Calculated properties

a-InGaZnO4 (low density, 4.75 g/cc), O atom (neighbours Ga at 1.81 Å (which has 4 O), In at 2.04 Å (4 O), Zn at 2.40 Å (5 O); 3.43 Å from the defect) at an O vacancy (charge 0; the missing O was bonded to 1 In and 2 Zn; nearest metals In at 2.0 Å, Zn at 2.2 Å, Zn at 2.6 Å, Ga at 3.1 Å and Ga at 3.3 Å), 1 eV broadening applied, energy calibrant: measured ZnO peak
functional: r²SCAN with a full core hole
remark: not checked against measurements; a learned potential made the glass; includes a lasting rearrangement of the glass
absolute height of the 1st of 2 peaks in the oxygen K-edge absorption spectrum: 0.68 Mb
cross section at the 2nd of 2 maxima in the O K-edge NEXAFS: 1.00 Mb

an isolated pair of neutral Ni and I atoms, lowest electronic state found, classical scattering by the repulsive part of the potential, by centre-of-mass energy
functional: scalar-relativistic LDA
remark: not checked against measurements
elastic momentum-transfer cross section Qm at 100 eV: 4.24 Å²
elastic momentum-transfer cross section Qm at 300 eV: 2.76 Å²
elastic momentum-transfer cross section Qm at 1000 eV: 1.54 Å²
elastic momentum-transfer cross section Qm at 3000 eV: 0.815 Å²

zinc blende Ga0.75Sc0.25N with Y on 4.17% of the cation sites, stress-free, one quasi-random Ga34Sc12Y2N48 cell
functional: r²SCAN+rVV10
remark: not checked against measurements
lattice parameter a: 4.615 Å

Si2N2O with an amorphous structure, one Kr atom
functional: PBE0-D3(BJ) on r²SCAN+rVV10 geometries
remark: not checked against measurements; a learned potential made the glass; in some cells counted from a lower form of the glass
median diffusion barrier over 5 cells (highest point on the lowest-barrier path through the glass, relative to the lowest-energy site): 5.44 eV